the aqueous cleavage of the Si-O bond of Si(OH)2-O in the ring Si(OH)2O(SiH2O)4 (a cluster model of SiO2) by HF, 3 further explicit waters, etchant at 1 mol/L, an alternative to the lowest path found, associative path
functional: r²SCAN-D4/SMD//B3LYP-D4
remark: this method missed its lab check
Gibbs energy barrier at 25 °C (largest rise from the reactants or any minimum reached first): 42.4 kJ/mol

amorphous In-Ga mixed oxide with a molar In-to-Ga ratio of 3:1, In atom (with a share of the trapped electrons; neighbours O at 2.14, 2.18, 2.23 and 2.35 Å; nearest metal Ga at 2.70 Å; 3.79 Å from the defect) at an O vacancy holding one H (charge -1; as H on metal; the missing O was bonded to 1 In and 2 Ga; nearest metals Ga at 1.8 Å, In at 2.0 Å, Ga at 2.7 Å, Ga at 3.0 Å and Ga at 3.5 Å)
functional: HSE06 on r²SCAN geometries
remark: such values missed their lab check, which had only other elements; a learned potential made the glass; it may ionize in a larger cell; metals trap two of the electrons, and in HSE06 such forms are almost never as stable as charge +1; the sign means little, as η is near 1
quadrupole coupling C_Q of ¹¹⁵In: 336 MHz
field-gradient asymmetry η: 0.91

amorphous In-Ga-Zn-O (In:Ga:Zn = 1:3:2), O atom (bonded to 1 In, 1 Ga and 2 Zn at 1.96 to 2.28 Å), quenched sample no. 1, free of defects
functional: r2SCAN
remark: such values missed their lab check; a learned potential made the glass; the sign means little, as η is near 1
quadrupole coupling C_Q of ¹⁷O: 2.15 MHz
field-gradient asymmetry η: 0.97

Sc-substituted wurtzite GaN (50% cation-site substitution), (0001) layer under equibiaxial strain of 0%, one Ga24Sc24N48 special quasi-random cell, domain-wall-free polarity inversion through the h-BN-like layered structure
functional: LDA
spontaneous polarization (half the charge switched along c): 99.4 μC/cm²

interstitial O in amorphous In-Ga-Zn oxide (In:Ga:Zn = 1:1:2), at a site where it rests at charge 0 as a peroxide ion, with O bonded to Ga at 1.96 Å, Zn at 2.06 Å, and O bonded to Ga at 1.88 Å, Zn at 1.93 Å, Fermi level at the conduction band minimum, against ½O2
functional: HSE06
remark: a learned potential made the glass; not checked against measurements, and a related check on crystals missed; one site in one model
formation energy (charge 0): 1.10 eV
formation energy (charge -2): -1.69 eV

amorphous In-Ga-Zn-O (In:Ga:Zn = 1:1:4), In atom (bonded to 5 O at 2.06 to 2.18 Å), quenched sample no. 1, free of defects
functional: HSE06 on r²SCAN geometries
remark: such values missed their lab check, which had only other elements; a learned potential made the glass
quadrupole coupling C_Q of ¹¹⁵In: 94 MHz

the gas-phase reaction SnCl2(NH2)2 → SnCl(NH2)2 + Cl
functional: ωB97M(2)//PBE0-D3(BJ)
bond dissociation enthalpy at 298 K: 374.0 kJ/mol

thermal ALD of RuAl on Al-terminated RuAl(100) from Ru(acac)2(CO)2, then Al(CH3)3, then H2, doses: 10 Pa for 2 s then 100 Pa for 10 s then 100 Pa for 10 s, with 5 s purges, acac: acetylacetonate
functional: a mean-field microkinetic model on rev-vdW-DF2 (worse than guessing on published processes)
remark: this model missed its lab check; the model has no sink for the precursor's carbon, so any that stays limits growth; saturation is unsure, as dense layers rebuild the surface; no growth of RuAl, with solid C favoured; that may be false, as this functional puts deposition too far uphill
net Al growth per cycle (100 °C): 0.00 atoms/nm²
net Ru growth per cycle (100 °C): 0.00 atoms/nm²
net Al growth per cycle (200 °C): 0.00 atoms/nm²
net Ru growth per cycle (200 °C): 0.00 atoms/nm²

dangling bond on an N atom bonded to two Si, near the Si3N4–Si(001) interface, 0.1 Å into the Si from interface 2, total charge 0, reaction: N• + H2 → N-H + H
functional: LC-ωPBE + transition-state theory with a kT/h prefactor
remark: one path at one site in one model; the released atom ends up bonded, not free; not checked against measurements
log10 of the zero-point-corrected forward rate per second (at 125 °C): 10.2
log10 of the zero-point-corrected forward rate per second (at 400 °C): 11.5

initially bare m-ZrO2(-111) after adsorption of 5.3 HF/nm², in-plane supercell area: 1.33 nm2
functional: RPBE//r²SCAN+rVV10
remark: a rebuilt layer, which a real surface needn't reach
shift of the vacuum level from the unmodified surface (against the potential deep in the slab): 0.06 eV

surface ring cyclo[CH(SiH3)CHCHCHCH] on Si-terminated PtSi(011) (in the setting with b < a < c)
functional: RPBE//rev-vdW-DF2
remark: the same calculation in rev-vdW-DF2 missed its lab check on binding energies
harmonic free energy of adsorption at 10 Pa (200 °C): 0.49 eV
harmonic free energy of adsorption at 10 Pa (300 °C): 0.78 eV
harmonic free energy of adsorption at 10 Pa (400 °C): 1.06 eV

LuNi4B (#191)
functional: PBEsol
remark: not checked against measurements
ballistic conductance per area (across the (0001) plane): 0.666 ×10¹⁵ S/m²
ballistic conductance per area (across the (10-10) plane): 0.373 ×10¹⁵ S/m²
ballistic conductance per area (across the (11-20) plane): 0.375 ×10¹⁵ S/m²
ballistic conductance per area (across the (10-11) plane): 0.515 ×10¹⁵ S/m²
ballistic conductance per area (mean over all planes): 0.511 ×10¹⁵ S/m²

two-atom system of uncharged Mn and Rh in free space, lowest-energy state found, with respect to the isolated atoms
functional: scalar-relativistic LDA
remark: not checked against measurements
interaction energy (1.2 Å apart): 33.57 eV
interaction energy (1.3 Å apart): 17.80 eV
interaction energy (1.4 Å apart): 8.606 eV
interaction energy (1.5 Å apart): 3.387 eV
interaction energy (1.6 Å apart): -0.224 eV
interaction energy (1.8 Å apart): -3.364 eV

La,F-codoped t-HfO2 (P42/nmc) with 6.25% La on the cation sublattice and 3.12% F on the anion sublattice, stress-free, Hf30La2O62F2 SQS supercell, one configuration
functional: r²SCAN+rVV10
remark: this method missed its lab check
energy relative to the polar Pca21 phase: 60.5 meV per formula unit

Si(111) surface with all other sites capped by H, band of the Si-Si stretch of SiH3 bonded to Si (mixed with the motion of the slab's own bonds; one mode per cell) at the reacting site after the step SiH4(g) → SiH3* + H* (at two neighbouring top atoms (bare Si and bare Si)), slab model with a cell area of 1.2 nm²
functional: r²SCAN+rVV10
remark: the product may have lower forms
mean length of the stretching bonds: 2.340 Å
Cartesian force constant between the bond's two atoms (along the bond): 8.9 eV/Å²
share of the named motion in the band: 75 %

a Ga dangling bond (backed by three N) near the interface of Si3N4 on the polar faces of Al0.25Ga0.75N, 0.6 Å into the Al0.25Ga0.75N from interface 1, the metal face, (0001), of Al0.25Ga0.75N against Si3N4, total charge 0, reaction: Ga-H + H′2 → Ga-H′ + HH′
functional: r²SCAN + transition-state theory with a kT/h prefactor
remark: one path at one site in one model; the bonds that change differ from those named; not checked against measurements
log10 of the zero-point-corrected forward rate per second (at 125 °C): 0.7
log10 of the zero-point-corrected forward rate per second (at 400 °C): 5.9
log10 of the zero-point-corrected reverse rate per second (at 125 °C): 0.7
log10 of the zero-point-corrected reverse rate per second (at 400 °C): 5.9

Ru (#194), randomly distributed O interstitials, N_defects/N_sites = 12.0/100
functional: PBEsol
density: 11.8 g/cm³
volume change from the perfect crystal with as many sites (uncertain by 0.5 points or more): 9.2 %

two-atom system of uncharged Fe and Cs in free space, minimum-energy electronic state among those found
functional: scalar-relativistic r²SCAN
energy of the next electron configuration found above the lowest (0.35 Å apart): 0.39 eV
energy of the next electron configuration found above the lowest (0.4 Å apart): 0.88 eV
energy of the next electron configuration found above the lowest (0.45 Å apart): 0.58 eV
energy of the next electron configuration found above the lowest (0.5 Å apart): 0.64 eV
energy of the next electron configuration found above the lowest (0.6 Å apart): 0.79 eV
energy of the next electron configuration found above the lowest (1.2 Å apart): 0.12 eV

vdW heterobilayer (top layer HfS2, bottom layer GaS, parallel orientation, AbbA CaB stacking), stacking written from the bottom layer up, anion sites capitalized, lattice mismatch fully accommodated by strain
functional: optB86b-vdW
remark: not checked against measurements
electrostatic potential step (vacuum above minus below): 33.7 mV
interlayer shear mode of rigid layers: 13.0 cm-1
interlayer breathing mode of rigid layers: 30.4 cm-1

amorphous Al2O3 with 7.2 OH per nm², reaction O-H* + MoOF4 → O-MoOF3* + HF at a full inhibitor layer of (dimethylamino)trimethylsilane (bound by SiMe3(NMe2) + H* → SiC3H9* + C2H7N; 2.7 per nm²), 1.11 nm² cell, gas at 10 Pa
functional: transition-state theory on rev-vdW-DF2//r²SCAN+rVV10
remark: not checked against measurements; one patch of a glass that a learned potential made; the slab has a lower form; with estimated vibrations
log10 of the net rate per site in s⁻¹, ignoring competing reactions (250 °C): -4.5
log10 of the net rate per site in s⁻¹, ignoring competing reactions (400 °C): -3.5
log10 of the net rate per site in s⁻¹, ignoring competing reactions (550 °C): -2.8

the gas-phase reaction ReCp(CO)2(PF3) → ReCp(CO)2 + PF3
functional: a collision-limit estimate on ωB97M-V//PBE0-D3(BJ)
remark: not checked against measurements
log10 of an upper bound on the high-pressure rate constant in s⁻¹ (200 °C): -12.0
log10 of an upper bound on the high-pressure rate constant in s⁻¹ (300 °C): -6.6
log10 of an upper bound on the high-pressure rate constant in s⁻¹ (400 °C): -2.8

gas-phase reaction HfCl3I → HfCl2I + Cl
functional: CCSD(T)//PBE0-D3(BJ)
remark: not checked against measurements
bond dissociation enthalpy at 298 K: 501.2 kJ/mol

two-atom system of uncharged Se and Os in free space, head-on impact, CM-frame energies, lowest electronic state obtained
functional: scalar-relativistic PBE0
remark: not checked against measurements; lacks spin-orbit coupling, which matters here
distance of closest approach (at 1 eV): 1.758 Å
distance of closest approach (at 3 eV): 1.698 Å
distance of closest approach (at 10 eV): 1.567 Å
distance of closest approach (at 30 eV): 1.387 Å
distance of closest approach (at 100 eV): 1.149 Å

gas-phase dissociative electron attachment e⁻ + InH2(NMe3) → InH(NMe3)⁻ (as loosely held pieces) + H
functional: CCSD(T)//ωB97X-D3(BJ)
remark: not checked against measurements
thermochemical threshold energy at 0 K: 1.77 eV